Crystal; Space group; System; Functional; E_strained − E_unstrained [meV per atom]; Average in-plane normal stress (+ tensile, − compressive) [GPa]
Ba2In2O5; Ima2; -0.5% biaxial strain in the (001) plane; GGA-PBEsol; 0.535; -0.915